DFT results

Q: What does PBEsol+DMFT give for the (100) surface of LaRuAsO (space group P4/nmm) (4.1 Å film)?
A: The largest lasting moment of a d shell in the paramagnet is 0.279 μB and the largest instantaneous moment of a d shell is 1.526 μB.

Task: estimate the PBEsol+DMFT result for silver rhodium fluoride (AgRhF4) (space group Cmmm).
Answer: largest lasting moment of a d shell in the paramagnet 0.031 μB and largest instantaneous moment of a d shell 0.805 μB

Q: What does PBEsol+DMFT give for Cs2RuCl2Br4 (space group I4/mmm)?
A: The largest lasting moment of a d shell in the paramagnet is 1.732 μB and the largest instantaneous moment of a d shell is 2.125 μB.

Task: estimate the PBEsol+DMFT result for P substituting for N in Ti3AuN (space group Cmcm) (1 in 6).
Answer: largest lasting moment of a d shell in the paramagnet 0.162 μB and largest instantaneous moment of a d shell 1.619 μB

Q: What does PBEsol+DMFT give for Sr2RuZnO6 (space group C2/m)?
A: The largest lasting moment of a d shell in the paramagnet is 1.418 μB and the largest instantaneous moment of a d shell is 2.100 μB.

Q: What does PBEsol+DMFT give for neutral Vac_V (site 1 of 4) in V-Rh compound V15Rh (space group Pm-3m) (32-site supercell)?
A: The largest lasting moment of a d shell in the paramagnet is 0.360 μB and the largest instantaneous moment of a d shell is 1.957 μB.

Task: estimate the PBEsol+DMFT result for the Ti-Mo compound Ti2Mo5 (space group R-3m).
Answer: largest lasting moment of a d shell in the paramagnet 0.106 μB, largest instantaneous moment of a d shell 1.761 μB and mass enhancement of the quasiparticles 1.118

Task: estimate the PBEsol+DMFT result for Mg2NiBr6 (space group C2/m).
Answer: largest lasting moment of a d shell in the paramagnet 1.881 μB and largest instantaneous moment of a d shell 1.913 μB

Task: estimate the PBEsol+DMFT result for Ga_Pt (next to 8 Al and 4 Pt) in Mn-Pt-Al compound MnPt3Al2 (space group P4/mmm) (1 in every 12 substituted).
Answer: largest lasting moment of a d shell in the paramagnet 3.855 μB and largest instantaneous moment of a d shell 3.953 μB

Task: estimate the PBEsol+DMFT result for the Cr-Mn-Co compound CrMn2Co (space group Fm-3m).
Answer: largest lasting moment of a d shell in the paramagnet 2.953 μB and largest instantaneous moment of a d shell 3.300 μB

Task: estimate the PBEsol+DMFT result for the (110) surface of VAu8 (space group I4/mmm) (6.2 Å film) (remark: not the ground state).
Answer: largest lasting moment of a d shell in the paramagnet 3.166 μB and largest instantaneous moment of a d shell 3.361 μB

Q: What does PBEsol+DMFT give for hafnium titanium chromium carbide (HfTi3CrC5) (space group R3m)?
A: The largest lasting moment of a d shell in the paramagnet is 0.737 μB and the largest instantaneous moment of a d shell is 2.039 μB.

Q: What does PBEsol+DMFT give for C14 HfMn2?
A: The largest lasting moment of a d shell in the paramagnet is 0.975 μB and the largest instantaneous moment of a d shell is 2.281 μB.

Task: estimate the PBEsol+DMFT result for B2 CoFe (space group Pm-3m).
Answer: largest lasting moment of a d shell in the paramagnet 2.319 μB and largest instantaneous moment of a d shell 2.621 μB

Q: What does PBEsol+DMFT give for a neutral Cr vacancy (site 1 of 2) in Cr4SnSe8 (space group R-3m) (26-atom cell)?
A: The largest lasting moment of a d shell in the paramagnet is 3.147 μB and the largest instantaneous moment of a d shell is 3.392 μB.

Task: estimate the PBEsol+DMFT result for Ti3MoC3N (space group Cm).
Answer: largest lasting moment of a d shell in the paramagnet 0.090 μB, largest instantaneous moment of a d shell 1.726 μB and mass enhancement of the quasiparticles 1.102